{"formula": "Ge₃Si", "sg": "P2₁/m, #11", "xc": "PET-OMat-S+D3(BJ) (machine-learned potential)", "formation enthalpy [eV per atom]": 0.0}
{"formula": "BTeS", "sg": "P-1, #2", "xc": "HSE06+D3", "directionally averaged hole effective mass (harmonic mean) [m_0]": 0.467}
{"formula": "intermetallic Hf₃Au₂CuAl₃(10-10)", "sg": "P-62m, #189", "case": "11.6 Å film", "xc": "PBEsol", "average DOS within approximately ±0.2 eV of the Fermi level [states/eV per atom]": 0.649}
{"formula": "hafnium zirconium palladium silicide (Hf₂ZrPd₄Si₄)", "sg": "C2/m, #12", "xc": "HSE06", "theoretical E_LUMO − E_HOMO [eV]": 0.000}
{"formula": "Cd₅SSe₄", "sg": "Immm, #71", "xc": "r²SCAN", "remark": "doubtful: the gap is so narrow that the bands may be crossed or inverted", "theoretical direct band gap [eV]": 0.345}
{"formula": "Sr₂GeO₄(100)", "sg": "P2₁/m, #11", "case": "10.8 Å film", "xc": "SevenNet-l3i5 (machine-learned potential)", "γ_surf [J/m²]": 0.6}
{"formula": "yttrium germanide (Y₂Ge₃)", "sg": "Immm, #71", "case": "(001) facet, 4.2 Å film", "xc": "r²SCAN", "electron work function [eV]": 2.5}
{"formula": "intermetallic YPtNi(10-10)", "sg": "P-62m, #189", "case": "5.9 Å film", "xc": "PBEsol", "γ_surf [J/m²]": 1.8}
{"formula": "hafnium zirconium niobium nitride (Hf₂ZrNbN₄)", "sg": "P4/mmm, #123", "case": "neutral niobium on the zirconium site, 32-atom cell, from the pure elements", "xc": "PET-OMat-S (machine-learned potential)", "defect formation enthalpy ΔH_f [eV]": 1.6}
{"formula": "gallium aluminum antimonide (Ga₅AlSb₆)", "sg": "Pm, #6", "case": "neutral antimony vacancy (site 6 of 6), 24-atom cell, from the pure elements", "xc": "HSE06", "remark": "doubtful: it includes the strain energy of another functional's geometry", "defect formation enthalpy ΔH_f [eV]": 3.3}
{"formula": "intermetallic PtPd₂Ag₆", "sg": "C2/m, #12", "case": "gold on the silver site (next to 8 Ag, 1 Pd and 3 Pt), 8.33% Au", "xc": "r²SCAN", "average DOS within approximately ±0.4 eV of the Fermi level [states/eV per atom]": 0.297}
{"formula": "HgZn₃STe₃", "sg": "P3m1, #156", "case": "neutral tellurium vacancy (next to 3 Hg and 1 Zn), 32-atom cell, from the pure elements", "xc": "LDA", "remark": "doubtful: it includes the strain energy of another functional's geometry", "defect formation enthalpy ΔH_f [eV]": 1.7}
{"formula": "intermetallic CoCuAl", "sg": "P2₁/m, #11", "xc": "HSE06", "remark": "doubtful: it includes the strain energy of another functional's geometry", "formation enthalpy [eV per atom]": -0.3}
{"formula": "Co5Pd3", "sg": "R3m", "case": "(11-20) surface, 6.5 Å film", "xc": "r2SCAN+rVV10", "electron work function [eV]": 4.5}
{"formula": "Rh2PdSi2", "sg": "P4/mbm", "xc": "LDA", "average DOS within approximately ±0.4 eV of the Fermi level [states/eV per atom]": 0.376}
{"formula": "intermetallic Pt₃Ni₅(110)", "sg": "P4/mmm, #123", "case": "3.8 Å film", "xc": "PBEsol+DMFT", "largest long-lived d-shell local moment in the paramagnetic state [μB]": 0.667, "largest equal-time local magnetic moment of any d shell [μB]": 1.077, "quasiparticle mass enhancement": 2.689}
{"formula": "Cu2Te", "sg": "C2/m", "case": "neutral Cu vacancy (11-fold site), 24-atom cell", "xc": "rVV10", "average DOS within approximately ±0.4 eV of the Fermi level [states/eV per atom]": 0.306}
{"formula": "molybdenum osmium telluride (Mo₂OsTe₄)", "sg": "P-1, #2", "xc": "r²SCAN", "formation enthalpy [eV per atom]": -0.3}
{"formula": "intermetallic HfTi₅Ga₆", "sg": "Immm, #71", "case": "neutral hafnium on the gallium site (next to 4 Ga, 2 Hf and 6 Ti), 36-atom cell", "xc": "PBEsol", "average DOS within approximately ±0.4 eV of the Fermi level [states/eV per atom]": 0.768}
{"formula": "HfSn₂S₃Se₃", "case": "neutral sulfur vacancy (next to 1 Hf and 2 Sn) in a sheet, 27-atom cell, from the pure elements", "xc": "PBEsol", "defect formation enthalpy ΔH_f [eV]": 1.7}
{"formula": "ZrV₇C₄S₄", "sg": "P-3m1, #164", "case": "middle pair", "xc": "r²SCAN", "average DOS within approximately ±0.4 eV of the Fermi level [states/eV per atom]": 0.645, "pair binding energy (negative = bound) [eV]": 0.319}
{"formula": "Fe3Ge", "sg": "Fm-3m", "case": "(110) surface, 6.0 Å film", "xc": "PET-OMat-S (machine-learned potential)", "γ_surf [J/m²]": 1.8}
{"formula": "palladium telluride (Pd₂₀Te₇)", "sg": "R-3, #148", "case": "manganese on the palladium site (site 3 of 4), 1 in 20", "xc": "r2SCAN+rVV10", "ΔE_sub [eV]": -0.2}
{"formula": "MgAl₂Se₂Te₂", "sg": "C2, #5", "xc": "r²SCAN", "electron band mass [m_0]": 0.31}